crystal & system & method & remark & result \\
\hline
an O vacancy near the interface of Si2N2O on Si(001) & 2.8 Å into the amorphous Si2N2O from interface 2, at a site bonded to 2 Si & HSE06 & one site in one model; this method missed its lab check & isotropic 29Si hyperfine parameter at the most spin-polarized atom in charge state +1 -842.4 MHz \\
one Si atom replacing C in the vicinity of the SiO$_{2}$/4H-SiC(11-20) interface & 0.3 Å into the 4H-SiC from interface 2, at a site bonded to 1 O + 3 Si & HSE06 & one site in one model; its depth differs with its charge; this method missed its lab check & isotropic 29Si hyperfine parameter at the most spin-polarized atom in charge state -1 -441.9 MHz \\